DFT results

| Compound | Space group | Theory | Result |
|---|---|---|---|
| GaP, doped with 10^17.6 cm⁻³ Zn, grown at 1000 °C with anion share 0.4 and 10^−2 bar of hydrogen, annealed at 500 °C | - | HSE (33% exact exchange) with charged-cell correction | acceptor level 0.0474 eV |
| (001) LaPa4 surface | P4/nmm | DFT (r2SCAN) | work function 2.66 eV |